MS-PBEl gives Cd4I5Br3 (space group Pm) (remark: doubtful: it includes the strain energy of another functional's geometry) an E_form of -0.7 eV atom⁻¹.